HSE06 (relaxed in HSE06) predicts that F on O's site in amorphous Ga-Zn oxide (Ga:Zn = 2:1) (at an O site originally bonded to Ga at 1.85 Å, Ga at 1.90 Å, Ga at 1.90 Å) (remark: a learned potential made the glass; not checked against measurements; one site in one model) has an energy of reaction of ½F2 with the oxygen vacancy of charge 0 to give a filled site of charge +1 (Fermi level at the bottom of the conduction band, negative if energetically favourable) of -3.19 eV and an energy of reaction of ½F2 with the oxygen vacancy of charge +2 to give a filled site of charge +1 (Fermi level at the bottom of the conduction band, negative if energetically favourable) of -4.75 eV.
r²SCAN predicts that polar orthorhombic (Pca21) ZrO2 with Ca on 3.12% of the cation sites and compensating vacancies on 1.56% of the O sites (unstressed, disorder represented by a single Zr31CaO63 quasirandom cell) (remark: not checked against measurements) has a mean optical dielectric constant of 4.96.
transition-state theory on r2SCAN+rVV10 predicts that the reaction O-H* + TiBr4 → O-TiBr3* + HBr (first ligand exchange) on SiO2(101) (α-cristobalite, 4.9 single silanols/nm²) (lateral cell size 1.63 nm²) (remark: this method missed its lab check on barriers) has a log10(k_f/s⁻¹) at 300 °C starting from the adsorbed pre-reaction complex of 7.3 and a log10(k_f/s⁻¹) at 400 °C starting from the adsorbed pre-reaction complex of 7.9.
ωB97M-V//PBE0-D3(BJ) predicts that the gas-phase reaction Mg(NCO)2 → Mg(NCO) + NCO (remark: not checked against measurements) has a DH_298 (bond dissociation enthalpy) of 463.4 kJ mol⁻¹, a reaction free energy at 298 K and 1 bar of 415 kJ mol⁻¹, a reaction free energy at 500 K and 1 bar of 380 kJ mol⁻¹ and a reaction free energy at 700 K and 1 bar of 345 kJ mol⁻¹.
r2SCAN on r2SCAN+rVV10 geometries predicts that intact adsorbed SiMe3(OH) on clean (100) surface of silicon with p(2×2) ordering of buckled dimers (adsorbate coverage of 0.85 per nm²) (remark: at best metastable, as a reacted form is lower) has an adsorbate-induced VL shift vs. the surface before adsorption of -1.18 eV.
HSE06 on r2SCAN+rVV10 geometries gives Pbcn-phase Hf0.5Zr0.5O2 with Si substituting 3.12% of the cations (unstressed, disorder represented by a single Zr16Hf15SiO64 quasirandom cell) (remark: not checked against measurements) a theoretical electronic band gap (counting any defect levels) of 5.96 eV.
HSE gives a regular arsenic-arsenic bond near the interface of Al2O3 with the arsenic-terminated (001) face of In0.5Ga0.5As (1.2 Å into the In0.5Ga0.5As from interface 2, the lower As-terminated (001) face of In0.5Ga0.5As against Al2O3, total charge +1, reaction: among the atoms of As-H-As, a step that breaks As-As and As-H and forms As-As and O-H) (remark: one path at one site in one model; not checked against measurements) an E_FS − E_IS of 1.08 eV.
HSE06 ΔSCF on r2SCAN+rVV10 geometries gives a surface O atom (bonded to 2 H and Al; 0.1 Å below the adsorbate-free surface's top heavy atom) beside intact adsorbed MoF6 on OH-terminated amorphous Al2O3 (7.2 OH nm⁻²) (adsorbate coverage of 0.90 per nm²) (remark: its lab check passed, but had no case like this; one small patch, and a learned potential made the glass; the surface is metastable, as it has a lower form; includes a rearrangement of the slab; at best metastable, as a reacted form is lower; a bond of the surface opens) an O 1s binding energy (referenced to the vacuum level of the adsorbate-free surface, calibrated to one measured line) of 540.56 eV and an O 1s relative binding energy (substrate line set to zero) of 4.57 eV.
rev-vdW-DF2 predicts that the Si-terminated NiSi2(111) slab with H substituted at one Si site 1.4 Å below the surface (H sits at the side of the vacancy, whose formation is included) (remark: this method missed its lab check on pure metals) has a substitution energy (H taken from gaseous ½ H2, Si returned to solid Si) of 1.45 eV and a segregation energy E_seg with respect to the same type of site at a depth of 4.6 Å (negative if this site is favoured) of 0.40 eV.
r²SCAN predicts that interstitial hydrogen in amorphous indium gallium oxide (In:Ga = 3:1) (remark: a learned potential made the glass; not checked against measurements; the RPA puts such levels lower in energy) has a standard deviation across samples of the (+1/-1) charge transition level, using the most stable site for each charge state (hydride only for charge -1) of 0.12 eV.
r2SCAN+rVV10//rev-vdW-DF2 gives SiI3_ads → SiI2_ads + I_ads on silicon-terminated TiSi2(111) with the C54 structure (remark: the same calculation in rev-vdW-DF2 missed its lab check) a transition-state energy relative to the adsorbed reactant of 0.07 eV.
optB86b-vdW on r2SCAN geometries gives Al on Co's site in CoSi2 (Fm-3m) (rich limits set by the pure elements or spontaneous vacancies, ignoring other compounds) (remark: not checked against measurements) a heat of solution of bulk aluminum at the Co-rich limit of 2.37 eV and a heat of solution of bulk aluminum at the Si-rich limit of 1.03 eV.